(100) surface of molybdenum, initially bare, with 7.6 fluorine atoms added per square nanometer, recoil ejection of MoF from the surface, kick along the outward normal to the group MoF as a whole with ligands that it shared with its neighbours, which has 9 Mo-Mo, 1 Mo-F and 1 F-Mo bonds to the surface and whose Mo lies 1.52 Å below the highest atom, 0.79 nm² cell at 0 K, one trajectory after a recoil of 8.575 eV / r²SCAN molecular dynamics / net spin moment inside the atomic spheres of the MoF at 165.95 fs: 3.93 Bohr magnetons / net spin moment inside the atomic spheres of the MoF at 201.91 fs: 3.91 Bohr magnetons / net spin moment inside the atomic spheres of the MoF at 244.41 fs: 3.98 Bohr magnetons